First-principles data

Calculations on the reaction Hf(CH3)(NH2)Cp2* + H* → Hf(NH2)Cp2* + CH4* on Hf/N-terminated HfN(100) with r²SCAN+rVV10//rev-vdW-DF2 (remark: the same calculation in rev-vdW-DF2 missed its lab check) yield an activation energy Ea (reference: reactants adsorbed separately) of 2.13 eV.
With r²SCAN on HSE06 geometries, we obtain for substitutional chromium on the lanthanum site in hexagonal lanthanum oxide (charge -1, spin 2, about C1 symmetry, nucleus: O with 1 Cr at 2.05 Å and 3 La at 2.36 to 2.38 Å, 2.05 Å from the atom with the most spin) (remark: in a test radical the isotropic part was over 25% off the all-electron value) a ¹⁷O A_iso of -0.10 MHz and an anisotropic part b of the ¹⁷O hyperfine interaction (A∥ = a_iso + 2b) of 1.06 MHz.
With r²SCAN-D4//ωB97X-D3(BJ), we obtain for the gas-phase dissociative electron attachment e⁻ + TiH(iPr)3 → Ti(iPr)3 + H⁻ (remark: not checked against measurements) an Eth (thermochemical, 0 K) of 2.21 eV.
With binary-encounter-Bethe (BEB) theory on G0W0 levels//ωB97X-D3(BJ), we obtain for gaseous Hdmamp (name: 1-dimethylamino-2-methyl-2-propanol) (remark: not checked against measurements) a total EI cross section (10 eV) of 0.171 Å², a total EI cross section (12 eV) of 0.657 Å², a total EI cross section (15 eV) of 2.39 Å², a total EI cross section (20 eV) of 7.03 Å², a total EI cross section (30 eV) of 14.1 Å² and a total EI cross section (50 eV) of 20.2 Å².
With r2SCAN, we obtain for a near-interfacial C_i defect in the SiO2-on-4H-SiC(1-100) structure (d = 0.6 Å from interface 2 (a-SiO2 side), C_1O_1 neighbour shell at q = +2, C_1Si_2 at q = -2) (remark: one site in one model; one charge is only metastable; not converged with the cell's size; the same calculation in HSE06 missed its lab check) a -1/-2 trap level above the valence band edge of 4H-SiC of 2.81 eV.
Calculations on a recoiling In atom in InGaAs2 (CuAu-ordered zinc blende, PKA bonded to 4 As, 144-atom supercell, 0 K, recoil ≈3° off [100], 56° from the nearest bond direction, impact parameter 1.9 Å to the As atom 4.5 Å ahead, single trajectory at E_PKA = 18.8 eV) with r²SCAN molecular dynamics yield a kinetic energy of the primary knock-on atom at 74.69 fs of 7.31 eV, a kinetic energy of the primary knock-on atom at 113.37 fs of 0.02 eV, a kinetic energy of the primary knock-on atom at 165.99 fs of 0.02 eV, a kinetic energy of the primary knock-on atom at 249.26 fs of 0.06 eV, a kinetic energy of the primary knock-on atom at 376.76 fs of 0.03 eV and a kinetic energy of the primary knock-on atom at 556.76 fs of 1.46 eV.
Calculations on a substitutional tungsten impurity in α-iron with PBEsol (remark: the same calculation in RPBE missed its lab check) yield a one third of the trace of the isotropic elastic dipole tensor, Tr(P)/3 (positive if the defect expands the lattice) of 8.5 eV.
Calculations on a Ga atom (with a share of the trapped electrons; neighbours O at 1.84, 1.89 and 1.94 Å; nearest metal Ga at 2.47 Å; 4.33 Å from the defect) at interstitial H (charge -1; as a hydroxyl; nearest metals Zn at 2.4 Å, Zn at 2.5 Å, Ga at 2.6 Å, Zn at 2.7 Å and Ga at 2.9 Å) in Ga-Zn-O in the amorphous phase (Ga:Zn at. ratio 1:1) with LAK on r²SCAN geometries (remark: such values missed their lab check; a learned potential made the glass; metals trap two of the electrons) yield a NQCC C_Q for Ga-71 of 25.4 MHz and an EFG asymmetry parameter η of 0.64.
Calculations on an orthorhombic (Pca2_1) Hf0.5Zr0.5O2(001) ferroelectric capacitor with O-terminated IrO2(100) electrodes at zero bias (8 cation planes thick, ordered alloy, rutile IrO2 strained to fit the film, abrupt single-domain model, polarization counted from cubic fluorite, with 1/2 N added for each outermost cation at its top interface, polarized away from the top interface) with PBEsol with a finer k-mesh on r²SCAN+rVV10 geometries (remark: the same calculation in HSE06 missed its lab check; an electrode reconstructed) yield an n-type Schottky barrier with polarisation pointing away from the interface of 2.51 eV, an n-type Schottky barrier with polarisation pointing towards the interface of 1.24 eV, a depth of the valence-band maximum below the electrode Fermi level (P away from the interface) of 1.49 eV and a hole Schottky barrier height with polarization pointing toward the interface of 2.76 eV.
With RPBE, we obtain for diffusion of the pair of substitutional S and a vacancy on Al sites along the Σ5 (310)[001] symmetric tilt grain boundary in CsCl-type RhAl (remark: not checked against measurements) a migration energy along [001] of 1.44 eV, a migration energy along [1-30] of 3.94 eV, a lowest-direction migration energy relative to bulk of -0.44 eV and a migration barrier in the easiest direction minus the bulk's, plus the segregation energy of -2.62 eV.
With HSE06, we obtain for substitutional cerium on the beryllium site in wurtzite beryllium oxide [P6_3mc, hexagonal] a nearest-neighbour Ce–O distance, charge state -1 of 2.19 Å, a Δr(Ce) from the lattice site, q = -1 of 0.24 Å, a nearest-neighbour Ce–O distance, charge state -2 of 2.17 Å, a Δr(Ce) from the lattice site, q = -2 of 0.36 Å, a nearest-neighbour Ce–O distance, charge state -3 of 2.18 Å and a Δr(Ce) from the lattice site, q = -3 of 0.36 Å.
With r2SCAN, we obtain for an O atom (bonded to 2 In and 1 Ga; 3.61 Å from the defect) at interstitial H (charge -1; as H on metal; nearest metals Ga at 1.7 Å, In at 1.9 Å, In at 2.9 Å, In at 3.2 Å and Ga at 3.6 Å) in In-Ga-O in the amorphous phase (In:Ga at. ratio 2:1) (remark: not checked against measurements; a learned potential made the glass; usually not the lowest form at this charge; without the cell's charged background, about 0.2 eV higher per unit of positive charge; with the core hole its sign may differ) an initial-state O 1s core-level binding energy shift relative to the O average in the defect-free film of -0.27 eV and an initial-state O 1s core-level shift (CLS) from the same atom's binding energy in the pristine structure of -0.33 eV.
Calculations on diffusion of the pair of substitutional Mg and a vacancy on Ti sites in bulk C54 TiSi2 with PBEsol (remark: not checked against measurements) yield an E_mig of 4.01 eV.
Calculations on an N atom (bonded to 2 C and Si, and to Hf of the surface) of intact adsorbed SiH3(NEt2) on hydroxylated (-111) surface of monoclinic HfO2 with 2.3 terminal and 2.3 bridging OH groups per nm² (0.76 nm⁻² coverage) with PBEsol ΔSCF on r²SCAN+rVV10 geometries (remark: not checked against measurements) yield a core-level N 1s binding-energy shift (relative to N bonded to 2 C and Si in gaseous SiH3(NEt2)) of -0.96 eV.
With LDA on PBEsol geometries, we obtain for randomly placed F atoms on Ni sites in Ni2Al3 [P-3m1, trigonal] (Ni-site fraction 15%, overall site fraction 6.0/100) (remark: many defects may have changed form on relaxing) a density of states at the Fermi level of 0.26 states/(eV atom).
Calculations on the reaction NH3* + F* → NH2* + HF* on the Rh(100) surface with harmonic transition-state theory on optB88-vdW//rev-vdW-DF2 (remark: the same calculation in rev-vdW-DF2 missed its lab check on barriers) yield a log₁₀(k_−1/s⁻¹), reverse step, per site with θ = 1 for each reacting adsorbate, T = 300 °C of 8.6.